{"formula": "Ge2SSe3", "sg": "P3m1", "xc": "optB88-vdW", "DOS near E_F (about ±0.2 eV) [states/eV per atom]": 0.246}
{"formula": "monoclinic Hf₃MoSi₄", "sg": "Pm, #6", "xc": "PET-OMat-S (machine-learned potential)", "isotropic shear modulus μ (Hill approximation) [GPa]": 93.07, "E_VRH [GPa]": 234.0}
{"formula": "hexagonal cadmium selenide", "xc": "BLYP", "incompressibility [GPa]": 39, "expt.": "bulk modulus = 55 GPa"}
{"formula": "monoclinic PbMnTe₂", "sg": "C2/m, #12", "xc": "DFT-PBE", "ΔH_f [eV per atom]": -0.22}
{"formula": "monoclinic ordered Al₁.₅Ga₀.₅O₃", "sg": "Cm, #8", "xc": "PET-MAD-S 1.6 (machine-learned potential)", "remark": "without LO-TO splitting", "highest Γ-point phonon frequency [cm-1]": 814}
{"formula": "hexagonal In₂GaAlO₆", "sg": "P-6m2, #187", "xc": "DFT (r2SCAN)", "remark": "without LO-TO splitting", "highest Γ-point phonon frequency [cm-1]": 740}
{"formula": "ordered W₀.₅Mo₀.₅Te₂", "case": "2D sheet", "xc": "DFT (r2SCAN)", "DOS near E_F (about ±0.2 eV) [states/eV per atom]": 0.122}
{"formula": "ordered SnS₀.₅Se₀.₅", "case": "2D sheet, +3.2% uniaxial strain in its plane, at right angles to a shortest lattice vector, other dimensions held", "xc": "HSE06@PBE", "theoretical E_g^dir [eV]": 1.658}